With r²SCAN, we obtain for Zr6RuGa2 in P-62m, no. 189 a lattice parameter a of 7.896 Å, a unit cell dimension c of 3.381 Å, a density ρ of 7.167 g/cm^3 and a mean nearest-neighbour (NN) spacing of 2.809 Å.